{"compound": "one O2 molecule on H-terminated porous monolayer h-BN (free-standing, ten-atom two-fused-ring pore, 8 rim atoms with one H each)", "system": "at the permeation transition state, relaxed defect with two inequivalent sides, one labeled upper", "method": "r²SCAN+rVV10", "remark": "the molecule can also react with the sheet", "maximum guest harmonic frequency in the rigid-sheet approximation [1/cm]": 1625, "harmonic frequency of the adsorbate's 2nd highest mode (frozen substrate) [1/cm]": 122}
{"compound": "substrate-free Hf0.5Zr0.5O2 film with a thickness of 6 cation layers, cut parallel to the (001) plane of the polar Pca21 crystal", "system": "polar axis [001], Hf planes alternating with Zr planes, 1×2 cell, 1 × (O²⁻ adsorbed on the + face, O²⁻ removed from the − face) per 53 Å² cell", "method": "PBEsol on r²SCAN+rVV10 geometries", "remark": "not checked against measurements; it may have no barrier to the lower form; rough, as the bare film leaves this phase; only metastable", "energy change relative to the bare film per pair of surface charges added (negative = favorable) [eV]": 2.700}
{"compound": "CH/Si-terminated NbSi2(10-12) with an Cl precoverage of 3.9 nm⁻²", "system": "slab cell with a surface area of 1.53 nm²", "method": "r²SCAN+rVV10//rev-vdW-DF2", "remark": "the same calculation in rev-vdW-DF2 missed its lab check on clean surfaces", "formation energy ΔE_f with respect to gaseous CH4 and H2 [eV]": 0.56, "coverage-induced change in adsorption energy from the clean surface (positive if weaker) [eV]": -0.23}
{"compound": "HfB2 (hafnium diboride)", "space_group": "P6/mmm, no. 191", "system": "Ta substitutional on Hf (Ta_Hf)", "method": "r²SCAN", "remark": "not checked against measurements; may not be converged with the cell's size", "solution energy of Ta relative to bulk Ta and bulk Hf [eV]": 1.02}
{"compound": "the aqueous cleavage of the Si-Si bond of Si(SiH3)F2-SiH3 (a cluster model of silicon) by water", "system": "6 further explicit waters, in pure water, an alternative to the lowest path found, associative path", "method": "ωB97M-V/C-PCM//B3LYP-D4", "remark": "this method missed its lab check", "Gibbs energy of activation at 25 °C taken as the largest increase from the reactants or any preceding minimum [kJ/mol]": 82.7}
{"compound": "the gas-phase dissociative electron attachment e⁻ + Ti(GeH3)(NMe2)3 → Ti(GeH3)(NMe2)2⁻ + NMe2", "method": "r²SCAN-D4//ωB97X-D3(BJ)", "remark": "not checked against measurements", "0 K thermochemical threshold energy [eV]": 2.72}
{"compound": "Ga dangling bond back-bonded to three N atoms near the interface of SiO2 on the polar faces of Al0.25Ga0.75N", "system": "0.6 Å into the Al0.25Ga0.75N from interface 1, the metal face, (0001), of Al0.25Ga0.75N against SiO2, total charge 0, reaction: among the atoms of Ga• + NH3, a step that breaks Ga-N and N-H and forms Al-N and Ga-H", "method": "r²SCAN", "remark": "one path at one site in one model; a more direct path may be much lower; an end point may not be fully relaxed; the top is that of another move than the named bonds'; more than one step, with one saddle converged; the path dips below its end; only H's modes are counted, with one too many at the saddle; not checked against measurements", "ZPE(TS) − ZPE(initial state), H isotope [eV]": -0.014, "change in forward barrier height due to zero-point energy, deuterated [eV]": -0.010, "zero-point energy correction to the reverse barrier for hydrogen [eV]": 0.127, "zero-point energy correction to the reverse barrier for deuterium [eV]": 0.090, "ΔE_ZPE (reaction, H) [eV]": -0.141, "ZPE(final state) − ZPE(initial state), D isotope [eV]": -0.100}
{"compound": "beta-gallium oxide", "system": "N substitutional on O adjacent to a Li substitutional on Ga (N_O–Li_Ga), charge 0, spin 1/2, on the O site with 3 Ga at a mean 1.91 Å and the Ga site with 6 O at a mean 2.00 Å, about C1 symmetry, nucleus: Ga with 4 O at 1.80 to 1.96 Å, 2.78 Å from the atom with the most spin", "method": "r²SCAN on HSE06 geometries", "remark": "the isotropic part lacks core polarization; in a test radical the isotropic part was over 25% off the all-electron value", "A_iso(⁶⁹Ga) [MHz]": -13.0, "Ga-69 dipolar hyperfine constant A_dip (A∥ = A_iso + 2A_dip) [MHz]": 1.11}
{"compound": "clean GaN(10-10)", "system": "reaction Al(CH3)3(g) → Al(CH3)2* + CH3* (dissociative adsorption; Al(CH3)2 goes to the N atom and CH3 to the Ga atom) at two top atoms that face each other across a trough (bare Ga and bare N), 1.32 nm² cell", "method": "r²SCAN+rVV10", "q_Bader of the reacting Ga atom at the TS [e]": 1.59, "q_Bader of the reacting N atom at the TS [e]": -1.80, "q_Bader of the reacting Al atom at the TS [e]": 2.40, "q_Bader of the reacting C atom at the TS [e]": -0.73}
{"compound": "ordered In0.25Al0.75P", "space_group": "P-43m, no. 215", "system": "Hf substitutional on In (Hf_In), ordered alloy", "method": "r²SCAN", "number of unpaired electrons per defect of charge +1": 0.0, "number of unpaired electrons per defect of charge 0": 1}
{"compound": "2×1-reconstructed (100) face of silicon with one hydrogen atom chemisorbed on every dimer atom", "system": "band of the Si-H stretch of SiH bonded to three Si (the higher in wavenumber of 2 such; 2 modes per cell) at the reacting site after the step Si-H* + Mo(NtBu)2(NMe2)2 → Si-Mo(NtBu)2(NMe2)* + HNMe2, 1.2 nm² per periodic cell", "method": "rev-vdW-DF2", "remark": "the product may have lower forms", "intensity-weighted mean harmonic frequency [1/cm]": 2111}
{"compound": "bilayer of α-In2Se3-type In2S3 (fourfold side down) on α-In2Se3-type In2S3 (fourfold side up) in AcBbA AbBcA stacking", "system": "biaxially strained by -4%, stacking written from the bottom layer up, anion sites capitalized", "method": "HSE06-D3(BJ) on r²SCAN+rVV10 geometries", "remark": "not checked against measurements; a layer's own planes slip at some shifts, so it may keep its form only by symmetry; sensitive to the layer spacing, which this method didn't relax", "E_rel w.r.t. AcBbA BcCaB stacking [meV per unit cell]": 108.88}
{"compound": "fluorine-passivated Si0.5Ge0.5(100)-2×1 surface with a single F bonded to every dimer atom", "system": "etch step (*GeF)(*Si)2SiF + H(g) → (*Si)2SiHF + *GeF• (H• breaking the Si-Ge dimer bond, from the Si side), at a site with one Si that starts bonded to F at 1.60, Si at 2.35, Si at 2.36 and Ge at 2.47 Å, whose 2.47 Å bond breaks, 1.22 nm² cell", "method": "r²SCAN+rVV10", "remark": "this method missed its lab check on barriers; for an etchant aimed at that atom, though a free one may go elsewhere; no saddle was found; one random arrangement of the alloy; semilocal DFT tends to lower or remove radicals' barriers", "energy barrier measured from the path's initial state [eV]": 0.00}
{"compound": "non-crystalline In–Ga–Zn oxide with [In]:[Ga]:[Zn] = 3:1:1", "system": "O atom (neighbours Zn at 2.01 Å (which has 5 O), Zn at 2.07 Å (4 O), In at 2.11 Å (5 O), Zn at 2.13 Å (5 O)), defect-free quenched configuration #8, spectral broadening 1 eV, measured ZnO peak used as the energy calibration standard", "method": "r²SCAN with a full core hole", "remark": "not checked against measurements; a learned potential made the glass", "O K-edge absorption cross section at the 1st of 4 peaks [Mb]": 1.11, "cross section at the 2nd of 4 maxima in the O K-edge NEXAFS [Mb]": 0.61, "O K-edge XAS peak height (absolute cross section, 3rd of 4 peaks) [Mb]": 0.44, "O K-edge absorption cross section at the 4th of 4 peaks [Mb]": 0.48}
{"compound": "amorphous In-Ga mixed oxide with a molar In-to-Ga ratio of 1:1", "system": "O atom (bonded to 2 In and 1 Ga at 1.83 to 2.22 Å), non-defective cell, melt-quench realization 5", "method": "r²SCAN", "remark": "such values missed their lab check; a learned potential made the glass", "¹⁷O quadrupolar coupling constant C_Q [MHz]": 5.40, "asymmetry parameter of the nuclear quadrupole interaction": 0.43}
{"compound": "IrCl(CO)3 adsorbed on Al/Ir-terminated IrAl(110) precovered with 5.9 Cl per nm²", "system": "1.02 nm² cell", "method": "rev-vdW-DF2", "remark": "the layer rearranges into a higher form than its reference, and a lower one may exist; an adsorbed state may be short-lived", "net Bader charge of the adsorbate [e]": -1.02, "change in surface work function after adsorption [eV]": 0.56, "highest harmonic vibrational frequency of the adsorbate [1/cm]": 2036}